Calculated properties

PBEsol + a wind-force scattering model run on Ru [P63/mmc], jump of one solute Ge atom into a neighboring Ru vacancy, 2.64 Å jump with fractional vector 0.33, 0.67, 0.5 (remark: the same calculation in r2SCAN missed its lab check; its sign is often wrong in transition metals) finished: electron-wind coefficient K, the wind's effective charge times the resistivity (negative if pushed along the electron flow) (current along the jump) = 86 μΩ cm